Computed values

Q: What does r²SCAN give for melilite-type Gd2Be2GeO7?
A: The enthalpy of formation is -3.1 eV per atom.

Task: estimate the r²SCAN result for the (2 1 1) facet of LiPdBi (space group I4mm).
Answer: surface formation energy 0.5 J/m^2

Q: What does r²SCAN give for Er2WO6 (space group P2/c) (remark: 4f moments left out)?
A: The magnetization M is 0.0 μ_B/atom.

Task: estimate the r²SCAN result for ScPd7As2 (space group I4/mmm).
Answer: shear modulus G 45 GPa and Young modulus 122 GPa

Q: What does r²SCAN+rVV10 give for lithium calcium orthosilicate (space group I-42m)?
A: The volumetric mass density is 3.00 g/cm3, the signed distance to the hull of all other phases (positive above) is -26 meV/atom and the cohesive energy Ec is 5.65 eV per atom.

Task: estimate the GW (G0W0 from r²SCAN) result for CaTi3O7 (space group Pnma) (start: r²SCAN).
Answer: theoretical E_gap 5.8 eV

Q: What does r²SCAN give for the (10-12) facet of SrHf2N3 (space group P-3m1)?
A: The work function φ is 1.8 eV.

Q: What does r²SCAN give for lithium orthotitanate (space group Cmcm)?
A: The magnetization M is 0.0 μ_B/atom.

Task: estimate the HSE06 with spin-orbit coupling where it matters, averaged at 300 K, over all directions result for AgZn2InTe4 (space group I-42m).
Answer: average hole effective mass (HSE06) 0.44 m₀

Q: What does HSE give for InNbO3 (space group P1)?
A: The enthalpy of formation is -2.1 eV per atom.

Task: estimate the r²SCAN+rVV10, against HSE06's band edges result for chromium substituting for silver (CrAg) in Ag2CdSnSeS3 (space group Cm).
Answer: donor ionisation energy (EC − ED) 0.18 eV, depth of the defect's deepest level from the nearer band edge 0.18 eV, defect-related photoluminescence (PL) peak energy 0.78 eV and classical barrier for nonradiative carrier capture 0.88 eV

Task: estimate the r²SCAN result for Ti4C3N (space group Pm-3m).
Answer: elongation of the crystal's equilibrium form 1, flatness of the minimum-surface-energy crystal shape 1, area-averaged γ of the equilibrium crystal shape (ECS) 1.669 J/m^2 and formation energy of a 5 nm nanoparticle -1.102 eV per atom